According to PBEsol, tetragonal PdK₂F₄ (I4/mmm) (-3% (001) biaxial strain, out-of-plane dimension fixed) has a theoretical VBM–CBM gap of 0.00 eV.
According to r²SCAN, SiSe2 (I-42d) (remark: doubtful) has a CBM effective mass of 0.55 m₀.